{"formula": "the reaction Rh(acac)(cod)* → Rh(cyclo[CH2CH2CHCHCH2CHCHCH])(acac)* + H* on Rh(211)", "case": "acac: acetylacetonate, cod: 1,5-cyclooctadiene", "xc": "rev-vdW-DF2", "remark": "this method missed its lab check", "energy barrier for the surface reaction from the adsorbed initial state [eV]": 0.57, "saddle-point energy with respect to the gaseous reactant [eV]": -2.37}
{"formula": "Ru(C₂H₅)Cl(CO)₃(ads) → RuCl(CO)₃(ads) + C₂H₅(ads) on RuAl(100) with Al termination", "xc": "rev-vdW-DF2", "remark": "this method missed its lab check", "energy barrier for the surface reaction from the adsorbed initial state [eV]": 0.65}
{"formula": "cyclo[CH(SiH)CHCHCHCH]* → C5H5* + SiH* on the Si-terminated (011) surface of MnP-type RhSi (b < a < c)", "xc": "optB88-vdW//rev-vdW-DF2", "remark": "the same calculation in rev-vdW-DF2 missed its lab check", "energy barrier for the surface reaction from the adsorbed initial state [eV]": 0.71}
{"formula": "reaction CH2NH2* → CH2* + NH2* on Mo/Si-terminated tetragonal MoSi2(110)", "xc": "r2SCAN+rVV10//rev-vdW-DF2", "remark": "the same calculation in rev-vdW-DF2 missed its lab check", "energy barrier for the surface reaction from the adsorbed initial state [eV]": 1.26}